Simulation summary

| compound | space group | case | method | result |
|---|---|---|---|---|
| scheelite-type HfSiO4 | - | gold interstitial | the study of a defect (r²SCAN, against HSE06's band edges) | defect's formation energy in mid-gap, under the growth that favours it 8.91 eV; mid-gap cost of interstitial Au from its element 8.91 eV |
| Cd3BeO4 | Pmn2_1 | hydrogen interstitial | the study of a defect (r²SCAN, against HSE06's band edges) | defect's formation energy in mid-gap, under the growth that favours it -0.42 eV |
| Sn3As2Te2S4 | R-3m | hydrogen interstitial | the study of a defect (r²SCAN+rVV10, against HSE06's band edges) | defect's formation energy in mid-gap, under the growth that favours it 1.04 eV |
| RbTm5TeS7 | Cm | substitutional phosphorus impurity at the sulfur site | the study of a defect (r²SCAN+rVV10, against HSE06's band edges, with one trapped carrier's self-interaction removed) | defect's formation energy in mid-gap, under the growth that favours it 0.74 eV |
| GaAlTe2 | Cm | Si on Te's site | the study of a defect (r²SCAN+rVV10, against HSE06's band edges) | defect's formation energy in mid-gap, under the growth that favours it 1.36 eV |
| IrSi3As3 | Cm | hydrogen interstitial | the study of a defect (r²SCAN, against HSE06's band edges) | defect's formation energy in mid-gap, under the growth that favours it 1.61 eV |
| chalcopyrite AgAlS2 | I-42d | Mg on Al's site | the study of a defect (r²SCAN, against HSE06's band edges) | defect's formation energy in mid-gap, under the growth that favours it 0.11 eV |
| Li2PbTe2 | P-3m1 | hydrogen interstitial | the study of a defect (r²SCAN, against HSE06's band edges) | defect's formation energy in mid-gap, under the growth that favours it 2.00 eV |
| ThTi2O6 | C2/m | oxygen vacancy | the study of a defect (r²SCAN, against HSE06's band edges) | defect's formation energy in mid-gap, under the growth that favours it -1.17 eV |
| Li3PoF | Pm-3m | hydrogen interstitial | the study of a defect (r²SCAN+rVV10, against HSE06's band edges) | defect's formation energy in mid-gap, under the growth that favours it 1.41 eV |
| GaB26As27 | F-43m | hydrogen interstitial | the study of a defect (r²SCAN, against HSE06's band edges) | defect's formation energy in mid-gap, under the growth that favours it 2.93 eV |
| InAl3Sb4 | Pmn2_1 | hydrogen interstitial | the study of a defect (r²SCAN+rVV10, against HSE06's band edges) | defect's formation energy in mid-gap, under the growth that favours it 1.34 eV |
| Ba3PbZrS6 | R-3c | substitutional potassium impurity at the barium site | the study of a defect (r²SCAN, against HSE06's band edges) | defect's formation energy in mid-gap, under the growth that favours it -0.22 eV |
| NiW5Mo2S14 | P1 | hydrogen interstitial | the study of a defect (r²SCAN+rVV10, against HSE06's band edges) | defect's formation energy in mid-gap, under the growth that favours it 1.98 eV |
| ferroelectric LiNbO3 | - | hydrogen interstitial | the study of a defect (r²SCAN, against HSE06's band edges, with one trapped carrier's self-interaction removed) | defect's formation energy in mid-gap, under the growth that favours it -0.10 eV |
| CdGa2S4 | C2 | substitutional phosphorus impurity at the sulfur site | the study of a defect (r²SCAN, against HSE06's band edges) | defect's formation energy in mid-gap, under the growth that favours it 1.30 eV |
| LiCu3SiSe4 | Pnma | hydrogen interstitial | the study of a defect (r²SCAN, against HSE06's band edges) | defect's formation energy in mid-gap, under the growth that favours it 1.44 eV |
| Cu2GaAlO4 | Pc | substitutional nitrogen impurity at the oxygen site | the study of a defect (r²SCAN, against HSE06's band edges) | defect's formation energy in mid-gap, under the growth that favours it 2.33 eV |
| K5In4I9 | I4/mmm | hydrogen interstitial | the study of a defect (r²SCAN+rVV10, against HSE06's band edges, with one trapped carrier's self-interaction removed) | defect's formation energy in mid-gap, under the growth that favours it 1.55 eV |
| Li2Sn3O7 | P-1 | substitutional antimony impurity at the tin site | the study of a defect (r²SCAN+rVV10, against HSE06's band edges, with one trapped carrier's self-interaction removed) | defect's formation energy in mid-gap, under the growth that favours it -0.70 eV |
| Mg2SeS | P6_3/mmc | substitutional lithium impurity at the magnesium site | the study of a defect (r²SCAN, against HSE06's band edges, with one trapped carrier's self-interaction removed) | defect's formation energy in mid-gap, under the growth that favours it -0.57 eV |
| Ca2Mg2ThGe3O12 | I4_1/acd | oxygen vacancy | the study of a defect (r²SCAN, against HSE06's band edges) | defect's formation energy in mid-gap, under the growth that favours it 1.18 eV |
| MgZr3Sn3O13 | P6_3 | hydrogen interstitial | the study of a defect (r²SCAN, against HSE06's band edges, with one trapped carrier's self-interaction removed) | defect's formation energy in mid-gap, under the growth that favours it -0.08 eV |
| Ca5La2Ti8O24 | Pm | interstitial H | the study of a defect (r²SCAN, against HSE06's band edges) | defect's formation energy in mid-gap, under the growth that favours it -0.94 eV |